Calculated properties

lead iodide (space group #189)
functional: r2SCAN+rVV10
mass per unit volume: 7.10 g/cm3
energy relative to competing phases: 84 meV atom⁻¹
atomisation energy per atom: 2.65 eV per atom
experiment: PbI2 (P-3m1): cohesive energy 1.97 eV per atom; PbI2 (hexagonal, layered, P-3m1): density 6.2 g/cm³

F6FeKRb2 (space group #225)
functional: r2SCAN+U
remark: the magnetic order is undecided
maximum atomic magnetic moment μ_max: 4.09 μB
volume magnetization μ0M: 0.33 T
FM stabilisation energy against the most favourable competing order: 0.0 meV per magnetic atom

monoclinic F6KLuRb2
functional: HSE06
computed band gap: 8.47 eV

Sr3CaBr8 (space group Pm-3m)
functional: r2SCAN+rVV10
remark: without LO-TO splitting
maximum zone-center phonon frequency (no LO-TO splitting): 157 cm⁻¹

CuI2La4Ru (space group #166)
functional: r2SCAN
mass per unit volume: 6.28 g/cm3
energy relative to competing phases: 69 meV atom⁻¹
atomisation energy per atom: 4.34 eV per atom
total density of states (TDOS) at EF: 0.56 per eV per atom

GaSn2Te6Tl (space group #1)
functional: HSE06
computed lowest direct bandgap: 1.51 eV

SrZn2 (space group #74), wavelength: 555, thickness: 10
functional: PBEsol, for the best-conducting or the mean polarisation
lowest plasmon energy for the electric field along the most conductive direction or averaged over directions: 10.46 eV

ClCs2F3Pb (space group #107)
functional: r2SCAN+rVV10
mass per unit volume: 4.88 g/cm3
energy relative to competing phases: 48 meV atom⁻¹
atomisation energy per atom: 3.82 eV per atom

CaCu3Zn2 (space group #191), wavelength: 800, thickness: 10
functional: PBEsol, for the best-conducting or the mean polarisation
remark: above a zero of ε1 at 7.91 eV that is too damped to count
lowest plasmon energy for the electric field along the most conductive direction or averaged over directions: 11.37 eV

NaO2Sc (space group #70), gap: G0W0
functional: the Bethe-Salpeter equation (on r2SCAN's bands)
S1 exciton binding energy (BSE): 0.773 eV
splitting between the lowest singlet and the lowest bright exciton: 133 meV
offset above S1 of the lowest singlet exciton that is not optically dark: 133 meV
total oscillator strength f_tot of the first bright exciton: 0.39 per nm³
oscillator strength f of the lowest-energy bright exciton, maximized over light polarization: 1.2 per nm³
exciton singlet–triplet splitting: 22.7 meV

Ge3LaTi (space group #194)
functional: phonons alone in r2SCAN, at 300 K
electron λ_mfp (300 K, r2SCAN): 13.0 nm

antimony oxychloride (space group #14)
functional: HSE06
computed lowest direct bandgap: 4.25 eV

Na2O5PbSr2 (space group #8)
functional: r2SCAN
computed band gap: 1.87 eV

Rb2BaBiH (space group P4/mmm)
functional: r2SCAN
mass per unit volume: 4.89 g/cm3
energy relative to competing phases: 43 meV atom⁻¹
atomisation energy per atom: 2.24 eV per atom

LiTiO2 (space group I41/amd)
functional: r2SCAN
mass per unit volume: 4.18 g/cm3
energy relative to competing phases: -18 meV atom⁻¹
atomisation energy per atom: 5.86 eV per atom
total density of states (TDOS) at EF: 0.26 per eV per atom
experiment: LiTiO2 (Fm-3m): density 3.8 g/cm³ (powder, cubic, disordered Li and Ti)

K2Na2SrP2 (space group R-3m)
functional: r2SCAN+rVV10
mass per unit volume: 2.40 g/cm3
energy relative to competing phases: 55 meV atom⁻¹
atomisation energy per atom: 2.49 eV per atom